[r²SCAN] V2CuGa(0 0 1) slab (space group P21/m, no. 11), 8.3 Å slab: N(E) within ~0.2 eV of EF = 0.797 states/eV per atom
[GGA-PBEsol] LuPtAs (space group P63/mmc, no. 194), Ni-for-Pt substitution, substituted fraction x = 1/12: substitutional energy = 0.39 eV
[optB88-vdW] SrAuAg (space group Pnma), (110) surface, 7.9 Å film: workfunction = 3.01 eV
[WC] Ta2W3Si10(1 0 0) slab (space group C2/m, no. 12), 12.5 Å slab (remark: doubtful: it includes the strain energy of another functional's geometry): surface energy = 2.44 J m⁻²